Simulation summary

cuprite Cu$_{2}$O, complex formed by a substitutional N impurity at the O site and an O vacancy defect (NO–VO), charge 0, Cs but nearly C2v symmetry by r²SCAN => mean separation of the defect's nitrogen atom from 4 neighbouring copper atoms 1.805 Å, net μ$_{spin}$ 1 μ_B